| compound | space group | case | theory | result |
|---|---|---|---|---|
| TaS3 | P21/m | - | r2SCAN+rVV10 | layer electron affinity 5.66 eV; layer thickness between outermost nuclei 6.55 Å; layer spacing in the crystal 7.76 Å; shortest contact between layers 3.38 Å |
| monoclinic GeI4Mg | C2/m, monoclinic | - | r2SCAN+rVV10 | layer electron affinity 3.27 eV; layer thickness between outermost nuclei 3.44 Å; layer strain when freed 0.0 %; layer spacing in the crystal 6.88 Å; shortest contact between layers 4.18 Å |
| hexagonal O9Sb2Si3 | P63/m, hexagonal | - | r2SCAN+rVV10 | layer electron affinity 1.19 eV; layer thickness between outermost nuclei 4.63 Å; layer strain when freed 1.7 %; layer spacing in the crystal 4.57 Å; shortest contact between layers 2.83 Å |
| Pb2HgO2I2 | C2/m | - | r2SCAN+rVV10 | layer electron affinity 3.42 eV; layer thickness between outermost nuclei 5.03 Å; layer spacing in the crystal 7.23 Å; shortest contact between layers 3.85 Å |
| rhombohedral Bi2PbPo4 | R-3m, rhombohedral | - | r2SCAN+rVV10 | layer electron affinity 4.32 eV; layer thickness between outermost nuclei 11.67 Å; layer strain when freed -0.9 %; layer spacing in the crystal 14.27 Å; shortest contact between layers 3.76 Å |
| trigonal CoMn2O6 | P-31m, trigonal | - | r2SCAN+U+rVV10 | layer electron affinity 6.72 eV; layer net moment 7 μB per formula unit; layer thickness between outermost nuclei 1.89 Å; layer strain when freed 0.0 %; layer spacing in the crystal 4.41 Å; shortest contact between layers 3.00 Å |
| CaAl6(SO4)4(OH)12 | R-3m | - | r2SCAN+rVV10 | layer electron affinity 2.73 eV; layer thickness between outermost nuclei 12.92 Å; layer strain when freed 0.0 %; layer spacing in the crystal 10.96 Å; shortest contact between layers 1.91 Å |
| monoclinic Be2(AsO4)(OH)·2H2O | P21/c, monoclinic | - | r2SCAN+rVV10 | layer electron affinity 1.50 eV; layer thickness between outermost nuclei 6.89 Å; layer spacing in the crystal 5.73 Å; shortest contact between layers 1.62 Å |
| PaSbSe4 | C2/m | - | r2SCAN+rVV10 | layer electron affinity 4.88 eV; layer thickness between outermost nuclei 3.05 Å; layer strain when freed 0.0 %; layer spacing in the crystal 6.09 Å; shortest contact between layers 3.81 Å |
| Mg2Al2Te5 | P-3m1 | - | r2SCAN+rVV10 | layer electron affinity 3.33 eV; layer thickness between outermost nuclei 13.89 Å; layer strain when freed 0.0 %; layer spacing in the crystal 17.47 Å; shortest contact between layers 4.32 Å |
| rhombohedral P2S6Te | R3, rhombohedral | - | r2SCAN+rVV10 | layer electron affinity 4.51 eV; layer thickness between outermost nuclei 3.36 Å; layer strain when freed 0.2 %; layer spacing in the crystal 6.51 Å; shortest contact between layers 3.74 Å |
| triclinic O13Te5Y2 | P-1, triclinic | - | r2SCAN+rVV10 | layer electron affinity 2.27 eV; layer thickness between outermost nuclei 10.78 Å; layer spacing in the crystal 10.47 Å; shortest contact between layers 2.75 Å |
| BiGaAl2Se6 | C2/c | - | r2SCAN+rVV10 | layer electron affinity 3.56 eV; layer thickness between outermost nuclei 3.24 Å; layer spacing in the crystal 6.27 Å; shortest contact between layers 3.71 Å |
| monoclinic As2BFeO6 | C2/c, monoclinic | - | r2SCAN+U+rVV10 | layer electron affinity 3.69 eV; layer thickness between outermost nuclei 5.18 Å; layer spacing in the crystal 6.48 Å; shortest contact between layers 3.20 Å |
| monoclinic AsRhS4 | C2/m, monoclinic | - | r2SCAN+rVV10 | layer electron affinity 5.12 eV; layer thickness between outermost nuclei 2.69 Å; layer spacing in the crystal 5.63 Å; shortest contact between layers 3.55 Å |
| monoclinic Br2CeS2 | C2/m, monoclinic | - | r2SCAN+rVV10 | layer electron affinity 5.68 eV; layer thickness between outermost nuclei 4.04 Å; layer spacing in the crystal 6.51 Å; shortest contact between layers 3.79 Å |
| monoclinic CdCl4Co | C2/m, monoclinic | - | r2SCAN+U+rVV10 | layer electron affinity 4.61 eV; layer thickness between outermost nuclei 2.83 Å; layer spacing in the crystal 5.76 Å; shortest contact between layers 3.60 Å |
| MnSn2O2Br2 | C2/m | - | r2SCAN+U+rVV10 | layer electron affinity 3.27 eV; layer thickness between outermost nuclei 3.89 Å; layer spacing in the crystal 6.69 Å; shortest contact between layers 3.91 Å |
| monoclinic Li2O3Te | C2/c, monoclinic | - | r2SCAN+rVV10 | layer electron affinity 1.24 eV; layer thickness between outermost nuclei 4.33 Å; layer spacing in the crystal 6.65 Å; shortest contact between layers 3.26 Å |
| trigonal As2Se5Sn2 | P-3m1, trigonal | - | r2SCAN+rVV10 | layer electron affinity 4.74 eV; layer thickness between outermost nuclei 13.54 Å; layer strain when freed -0.3 %; layer spacing in the crystal 16.29 Å; shortest contact between layers 3.61 Å |
| NaUCl6 | C2/m | - | r2SCAN+rVV10 | layer electron affinity 5.59 eV; layer net moment 1 μB per formula unit; layer thickness between outermost nuclei 3.55 Å; layer spacing in the crystal 5.43 Å; shortest contact between layers 3.67 Å |
| BN | P63/mmc | - | r2SCAN+rVV10 | layer electron affinity 0.85 eV; layer thickness between outermost nuclei 0 Å; layer strain when freed 0.0 %; layer spacing in the crystal 3.50 Å; shortest contact between layers 3.50 Å |
| Cu2CrSe4 | P-42m | - | r2SCAN+rVV10 | layer electron affinity 4.83 eV; layer thickness between outermost nuclei 2.78 Å; layer strain when freed 0.2 %; layer spacing in the crystal 5.41 Å; shortest contact between layers 3.63 Å |
| hexagonal NbTe2 | P63/mmc, hexagonal | layer: kind 2 of 2 | r2SCAN+rVV10 | layer electron affinity 5.10 eV; layer net moment 1 μB per formula unit; layer thickness between outermost nuclei 3.66 Å; layer strain when freed 0.0 %; layer spacing in the crystal 6.89 Å; shortest contact between layers 3.90 Å |
| C3H5LiO4 | P21/c | - | r2SCAN+rVV10 | layer electron affinity 0.88 eV; layer thickness between outermost nuclei 3.44 Å; layer spacing in the crystal 4.77 Å; shortest contact between layers 1.65 Å |
| orthorhombic ordered W0.5Mo0.5Se2 | Cmm2, orthorhombic | - | r2SCAN+rVV10 | layer electron affinity 3.87 eV; layer thickness between outermost nuclei 3.32 Å; layer spacing in the crystal 6.66 Å; shortest contact between layers 3.73 Å |
| PuOI | P4/nmm | - | r2SCAN+rVV10 | layer electron affinity 4.42 eV; layer thickness between outermost nuclei 6.10 Å; layer strain when freed -0.2 %; layer spacing in the crystal 9.19 Å; shortest contact between layers 4.20 Å |
| rhombohedral CmHCl2 | R3m, rhombohedral | - | r2SCAN+rVV10 | layer electron affinity 3.71 eV; layer thickness between outermost nuclei 3.56 Å; layer strain when freed 0.0 %; layer spacing in the crystal 6.48 Å; shortest contact between layers 3.67 Å |
| monoclinic F6SnTi | P2/c, monoclinic | - | r2SCAN+rVV10 | layer electron affinity 4.16 eV; layer thickness between outermost nuclei 3.58 Å; layer spacing in the crystal 5.42 Å; shortest contact between layers 2.78 Å |
| monoclinic AlS4Ta | P2/m, monoclinic | - | r2SCAN+rVV10 | layer electron affinity 6.05 eV; layer thickness between outermost nuclei 2.89 Å; layer strain when freed 0.0 %; layer spacing in the crystal 5.91 Å; shortest contact between layers 3.65 Å |
| triclinic O21S6Sb2 | P-1, triclinic | - | r2SCAN+rVV10 | layer electron affinity 4.16 eV; layer thickness between outermost nuclei 13.25 Å; layer spacing in the crystal 12.10 Å; shortest contact between layers 2.90 Å |
| orthorhombic Br6SrTh | Pmma, orthorhombic | - | r2SCAN+rVV10 | layer electron affinity 4.08 eV; layer thickness between outermost nuclei 9.62 Å; layer spacing in the crystal 11.78 Å; shortest contact between layers 3.69 Å |